Calculated properties

an O vacancy with added 2 H near the interface of monoclinic HfO2(001) on amorphous SiO2, 0.5 Å into the monoclinic HfO2 from interface 2 by TASK (remark: one site in one model; a metastable level in HSE06; the passivant doesn't stay bonded at the defect; a nearby site is lower; a lower state of another sort isn't counted; includes a wider rearrangement of the stack; the same calculation in HSE06 missed its lab check) → thermodynamic transition level ε(+4/+3) referenced to the valence band maximum of monoclinic HfO2 2.32 eV, thermodynamic transition level ε(+3/+2) referenced to the valence band maximum of monoclinic HfO2 1.25 eV